Computed values

α-cristobalite SiO$_2$(101) with 4.9 F atoms per nm², ligand transfer F* + BBr3 → Br* + BFBr2, which hands Br to a top Si atom (originally bonded to 3 O and 1 F), 1.63 nm² cell by ωB97M-V//r2SCAN+rVV10 with a CCSD(T) cluster correction (remark: not checked against measurements) => binding energy of the reactant on the surface before reaction (negative if bound) -0.39 eV, reaction energy from the separated reactants to the separated products -0.03 eV, energy change from the separated reactants to the products as adsorbed, desorption not included -0.39 eV, reaction energy of the product desorption step 0.36 eV
mono-H-terminated Si(111), one H per top-layer Si, etch step (*Si)2SiF2 + H2O(g) → (*Si)SiF2(OH) + *SiH (H2O breaking the Si-Si back bond; once the site has reacted with 1 HF), 1.15 nm² cell by ωB97M-V//r2SCAN+rVV10 (remark: not checked against measurements) => binding energy of the reactant on the surface before reaction (negative if bound) -0.22 eV, product energy with respect to the separated reactants -0.87 eV
clean germanium-terminated silicon (001) surface, 2×1, reaction SiH2Cl2(g) → SiHCl2* + H* (dissociative adsorption) at the two atoms of one dimer (bare Ge and bare Ge), 2.36 nm² cell by rev-vdW-DF2//r2SCAN+rVV10 (remark: not checked against measurements) => pre-reaction adsorption energy, negative when bound -0.44 eV, E$_{rxn}$ (product vs. separated reactants) -1.51 eV